First-principles data

hexagonal Br1 Mo1 P1 (P6_3mc), two-dimensional (2D) nanosheet, 1 ML by LDA (remark: doubtful) -> VBM depth below vacuum 3.72 eV
Remeika phase Ca3Rh4Sn13, Pb_Sn (12-fold site), 1 in every 26 substituted by PBEsol -> mean density of states in a window of roughly ±0.4 eV centred on E_F 0.408 states/eV per atom